First-principles data

At the PET-OMat-S (machine-learned potential) level, MgHgMo2N4 (magnesium mercury molybdenum nitride) in P-3m1, #164 (remark: without LO-TO splitting) shows a highest phonon wavenumber at q = 0 (without LO–TO splitting) of 724 cm-1.
According to PBEsol, manganous oxide (MnO) in Cmc21, #36 (biaxially strained by -3% in the (001) plane, cell otherwise fixed) (remark: doubtful: it relaxed to a cell whose proportions differ from the given one's by over 8%) has a theoretical energy band gap of 0.07 eV. In experiments on unstrained MnO (Fm-3m), the band gap is 3.6 eV (298 K).